Simulation summary

Compound; Space group; Case; Theory; Remark; Result
Q³ α-cristobalite SiO₂(101) surface (4.9 SiOH nm⁻²); -; band of the bend of OH bonded to Si and Y (one mode per cell) at the reacting site before the step Y-O-H* + HfCl4 → Y-O-HfCl3* + HCl (earlier: YCp3 binds at O-H and loses Cp as CpH, then H2O replaces the grafted group's Cp with OH, releasing CpH (twice)), in-plane cell area of 1.6 nm²; DFT (PBEsol); "not checked against measurements; one OH had gained or lost an atom beforehand, which the equation doesn't show"; infrared intensity I⊥ (per cell, field perpendicular to the surface plane) 51 km/mol
bare m-HfO₂(-111) surface; -; etch step F2(g) → F (on 1 Hf) + F (on 2 Hf), with the surface's O-Hf and O-O formed, and Hf-O parted (F2 breaking its F-F bond), surface area of 1.31 nm² per cell; r2SCAN+rVV10; "not checked against measurements; other bonds change too"; energy of reaction, separated reactants to product -3.54 eV
α-Al₂O₃; -; Rh interstitial defect (Rhᵢ), charge 0, spin 1/2, about C1 symmetry, nucleus: O with 4 Al at 1.89 to 2.01 Å and 1 Rh at 2.41 Å, 2.41 Å from the atom with the most spin; r2SCAN on HSE06 geometries; in a test radical the isotropic part was over 25% off the all-electron value; "¹⁷O isotropic hyperfine coupling constant -46.3 MHz; uniaxial hyperfine constant b of the oxygen-17 nucleus (A∥ = a + 2b) -7.87 MHz"
the second transition state in the aqueous cleavage of the Si-Si bond of Si(OH)2-Si on an edge of a ten-atom cage cut from silicon and capped with H, as on a (100) face (a cluster model of silicon) by F⁻ with NH4⁺; -; "3 further explicit waters, etchant at 1 mol/L, its parts already together, associative path; at this point: Si-Si breaks"; B3LYP-D4/C-PCM; -; "Si–Si distance to the leaving group 3.002 Å; magnitude of the imaginary vibrational frequency 48 cm^-1"
Si₂H₆* dissociation to SiH₃SiH₂* + H* on the (112) face of Si-terminated tetragonal MoSi₂ carrying 9.7 CO per nm²; -; in-plane cell area 1.24 nm²; r2SCAN+rVV10//rev-vdW-DF2; "the same calculation in rev-vdW-DF2 missed its lab check on clean surfaces' barriers; the surface itself rearranges; the layer has a lower arrangement that the search missed; the layer rearranges into a higher form than its reference, and a lower one may exist; may include a further rebuilding of the surface; a lower path may have been missed; the top lies below the separated reactants or products"; energy barrier for the surface reaction from the adsorbed initial state 0.31 eV
amorphous InGaZnO₄ slab bearing 6.9 OH per square nanometer of surface; -; "band of the Ga-O stretch of O bonded to Ga and Si (mixed with the antisymmetric Si-O stretch of O bonded to Ga and Si; the higher in wavenumber of 2 such; one mode per cell) at the reacting site after the step O-H* + O-SiMe2(NMe2)* → (O)2SiMe2* + HNMe2 (earlier: SiMe2(NMe2)2 binds at O-H and loses NMe2 as HNMe2), in-plane cell area of 1.2 nm²"; rev-vdW-DF2; "not checked against measurements; one small patch, and a learned potential made the glass; the product may have lower forms"; infrared intensity I⊥ (per cell, field perpendicular to the surface plane) 2.6 km/mol
hafnon (HfSiO₄); -; Ir at the Si position (Ir_Si); DD-RSH-CAM; "spin-orbit coupling matters here, and is left out; less sure for a partly filled d or f shell; an unsure finite-size correction"; "trap level Et − Ev (4-/5-) 7.04 eV; trap depth Ec − Et (4-/5-) 1.86 eV"
splitting of chemisorbed CH₃N into adsorbed CH₂N and a hydrogen adatom on Al-terminated Ni₂Al₃(10-11); -; -; rev-vdW-DF2; -; "transition-state C–H bond length for the bond being broken 1.70 Å; ν‡ (magnitude of the imaginary frequency, fixed slab) 536 cm^-1; net charge on the adsorbate at the saddle point (Bader partitioning) -1.64 e; ZPE correction to the forward barrier -0.16 eV"
interstitial O at the coincidence interface of C54 TiSi2(001) with bcc Ta(110); -; 1 solute atom per 1.18 nm², 6:15 surface cell match, 10.7° rotation, Ta strained by 1.6% and 0.2%, a < b < c setting; r2SCAN meta-GGA; "this method missed its lab check; an idealized interface, with no sites tried inside the Ta; the conductor would break within itself first"; "Rice-Wang strengthening energy per solute atom (positive = strengthening, negative = embrittling), solute remaining on the TiSi₂ surface -0.47 eV; change in interfacial work of separation ΔW_sep per area, solute on the TiSi₂ side after fracture -0.06 J m⁻²"
reaction Ir(hfac)(CO)2* → Ir(hfac)(CO)* + CO* on Ir(111) precovered with 5.6 NH per nm²; -; 1.61 nm² cell, hfac: hexafluoroacetylacetonate; harmonic transition-state theory on optB88-vdW//rev-vdW-DF2; "the same calculation in rev-vdW-DF2 missed its lab check on clean surfaces' barriers; the layer has a lower arrangement that the search missed; the barrier may be too high, as the path starts above the reactants' lowest state; counts from the reactant's rearranged layer; the top may be too high, as its layer is in a higher form than the reactant's; the search may have missed a lower arrangement of the layer; may be too fast, as any rise to the separated fragments isn't counted"; log10 γ (reaction probability per gas-phase collision with the surface, no blocking by the layer, 300 °C) 0.0
Ta; #136; Zn substitutional (Zn_Ta), lowest-energy inequivalent site; r2SCAN meta-GGA; -; "Bader charge on Zn -0.77 e; Zn site moment, m(Zn) 0 μ_B; V_rel -5.8 Å³; shortest Zn-Ta interatomic distance 2.71 Å"
Nb; #229; fully relaxed (110)[001] shear deformation; r2SCAN meta-GGA; the structure may change to another form before the highest stress; "stored elastic energy under 3% shear deformation 0.4 meV atom⁻¹; stored elastic energy under 3.5% shear deformation 0.4 meV atom⁻¹; stored elastic energy under 7% shear deformation 1.8 meV atom⁻¹; stored elastic energy under 10.5% shear deformation 7.2 meV atom⁻¹; stored elastic energy under 14% shear deformation 17.7 meV atom⁻¹; stored elastic energy under 17.5% shear deformation 33.0 meV atom⁻¹"
ordered Mg₀.₁₂₅Zn₀.₈₇₅Se; #216; Fe interstitial defect (Feᵢ), chemically ordered alloy; r2SCAN with HSE06 band edges; a lower state may be missing; "zero-phonon transition energy for electron capture by the q = +2 defect 1.42 eV; Franck-Condon shift dFC for capture of an electron by a center of charge +2 0.42 eV; average phonon energy ⟨ħω⟩ for electron trapping at a defect of charge +2 19 meV; lower limit of the Huang-Rhys parameter for electron capture at q = +2 22.8; classical electron capture barrier ΔEb (initial charge +2) 0.60 eV; spectral width of the emission at room temperature (e⁻ capture, initial q = +2) 0.36 eV"
free monolayer of h-BN; -; one impact of a neutral 50 eV Ar atom, incident at 30° from the normal, on a line that passes 1.01 Å from N at the top and 0.24 Å from B at the top, slab at 0 K, at the moment of the greatest force on the projectile; RPBE on r2SCAN geometries; "not checked against measurements; one trajectory, not a mean"; potential energy relative to the slab at rest and the projectile at infinity 17.11 eV
rutile TiO₂; #136; Ru at the Ti position (Ru_Ti), net magnetization 1 μB (q = +3), 2 μB (q = +2); HISS + one-dimensional multiphonon theory with HSE06 coupling; "the carrier changes its orbital on the way; depends on the cell's size; the host also self-traps holes; such values missed their lab check badly, and real capture can be far faster"; direct non-radiative multiphonon capture cross-section for holes at room temperature, defect initially in charge state +2 1.8e-16 cm²
Sb2Te3; -; recoiling Sb atom, tetradymite structure, bonded to 6 Te, 140-atom cell at 0 K, at r2SCAN+rVV10's lattice, kicked about 3° off the line of one of its bonds, away from that neighbour, 3° from pointing at a bonded neighbour, 127° from the c axis, on a line that passes 0.2 Å from the Te atom 3.2 Å ahead, one trajectory after a recoil of 22.6 eV; r2SCAN molecular dynamics; -; "number of surviving Sb vacancies 0.00; number of surviving Te vacancies 1; number of displaced atoms remaining (interstitial, off-site or antisite) 2; number of atoms that replaced another atom of the same element 0.00; final PKA displacement 0.1 Å"
gas-phase dissociation TeMe(NHtBu) → Te(NHtBu) + CH3; -; -; B2GP-PLYP-D3(BJ)//ωB97X-D3(BJ); not checked against measurements; ΔE_diss(0 K) 2.06 eV
reaction Rh(acac)(cod)* → Rh(CH3C(O)CHC(CH2)O)(cod)* + H* on Rh(211) precovered with 11.2 B per nm²; -; 1.78 nm² cell, acac: acetylacetonate, cod: 1,5-cyclooctadiene; RPBE//rev-vdW-DF2; the surface itself rearranges; transition-state energy referenced to the vapor-phase reactant 0.75 eV
reaction ScCp3* → Sc(cyclo[CCHCHCHCH])Cp2* + H* on Al/Sc-terminated Al3Sc(111) precovered with 6.9 H per nm²; -; in-plane cell area 2.03 nm²; harmonic transition-state theory on rev-vdW-DF2; "this method missed its lab check on clean surfaces' barriers; the surface itself rearranges; the search may have missed a lower arrangement of the layer; any barrier to entering the layer is left out; only an estimate, as no saddle converged; may be too fast, as any rise to the separated fragments isn't counted"; log10 γ (reaction probability per gas-phase collision with the surface, no blocking by the layer, 300 °C) -1.0
wet-etch step in which aqueous HF₂⁻ breaks the Ge-O bond of the GeO₂ cluster model GeF₃-OGe(OH)₃; -; with 3 extra explicit water molecules and 1 M etchant, via an associative route other than the lowest route identified; ωB97M-V/SMD//B3LYP-D4; "this method missed its lab check; rough, as a constrained structure stands in for a saddle"; ΔG‡(25 °C, largest rise from reactants or any earlier minimum) 59.9 kJ mol⁻¹
one C atom on unsupported pristine monolayer WS₂ in the 1H phase; -; -; HSE06-D3(BJ) on r2SCAN+rVV10 geometries; "r2SCAN+rVV10 missed the one such barrier measured; the top is a crossing of two spin states, not a saddle; a lower state that displaces an atom of the sheet isn't counted; partly strain, at r2SCAN+rVV10's lattice constant"; energy barrier for crossing the sheet from the most stable site 2.09 eV
amorphous In-Ga-Zn oxide (In:Ga:Zn = 1:4:1); -; O atom (bonded to 2 Ga and 2 Zn at 1.93 to 2.15 Å), defect-free, quenched sample 5; r2SCAN meta-GGA; "such values missed their lab check; a learned potential made the glass"; "¹⁷O NMR quadrupolar coupling parameter C_Q -2.01 MHz; asymmetry parameter of the nuclear quadrupole interaction 0.32"
wurtzite AlN; -; P at the Al position (P_Al), net magnetization 0 μB (q = +2), 1 μB (q = +1); DD-r2SCAN; "one charge is never the lowest (negative U); such values missed their lab check"; "vertical photoionization energy for electron emission from charge state +1 3.46 eV; vertical PL energy, valence band hole captured by the defect at q = +1 3.19 eV"
Al; #225; vacancy-trapped iodine, I coordinated by 12 Al; r2SCAN meta-GGA; rough, from a coarse k-mesh; V_rel 14.6 Å³